1. Cl2 at the CH3-terminated Si(111) surface, one CH3 per topmost Si, molecular adsorption, coverage 0.87 nm⁻²: rev-vdW-DF2//r2SCAN+rVV10 (remark: not checked against measurements; the gap nearly closes, so it's sensitive to the cell and method) E_slab+ads − E_slab − E_ads,free -0.19 eV
2. GeH4 adsorbed on bare α-quartz SiO2(0001) with siloxane-bridge termination, molecular adsorption, coverage 0.70 nm⁻²: RPBE-D3//r2SCAN+rVV10 (remark: not checked against measurements) E_slab+ads − E_slab − E_ads,free -0.20 eV
3. SiHCl3 on 1 ML fcc-site H preadsorbed on Ru(0001), molecular adsorption, coverage 0.99 nm⁻²: vdW-DF2 (remark: not checked against measurements) E_slab+ads − E_slab − E_ads,free -0.36 eV
4. Ir(CH2CHCH2)(CO)3 adsorbate on IrSi(011) with Si termination, indexed with axes b < a < c: RPBE//rev-vdW-DF2 (remark: the same calculation in rev-vdW-DF2 missed its lab check) chemisorption or physisorption energy (negative if bound) -1.02 eV, energy of formation from Ir(s), CH4(g), H2O(g) and H2(g) 8.90 eV
5. Co(MeCp)2 adsorbed on hydroxylated α-Al2O3(0001), with 15.3 bridging OH per nm², molecular adsorption, coverage 0.73 nm⁻²: rev-vdW-DF2//r2SCAN+rVV10 (remark: not checked against measurements) E_slab+ads − E_slab − E_ads,free -0.70 eV
6. Mo(NMe2)4 adsorbed on hydroxylated monoclinic HfO2(-111), with 2.3 terminal OH and 2.3 bridging OH per nm², molecular adsorption, coverage 0.76 nm⁻²: rev-vdW-DF2//r2SCAN+rVV10 (remark: not checked against measurements; its spin isn't that in which it was relaxed; not fully relaxed) E_slab+ads − E_slab − E_ads,free -1.14 eV
7. Ti(N(CH3)2)2Cl2 adsorbed on Si-terminated C54-TiSi2(111) precovered with 17.6 Si per nm², slab cell with a surface area of 1.36 nm²: optB88-vdW//rev-vdW-DF2 (remark: the same calculation in rev-vdW-DF2 missed its lab check on clean surfaces; the surface itself rearranges; the layer rearranges into a lower form than its reference; the layer has a lower arrangement that the search missed; the search may have missed a lower arrangement of the layer) chemisorption or physisorption energy (negative if bound) -0.99 eV
8. SiHMe3 adsorbed on Si0.5Ge0.5(100)-(2×1), with one H on each dimer atom, molecular adsorption, coverage 0.82 nm⁻²: ωB97M-V//r2SCAN+rVV10 (remark: not checked against measurements; one random arrangement of the alloy) E_slab+ads − E_slab − E_ads,free -0.41 eV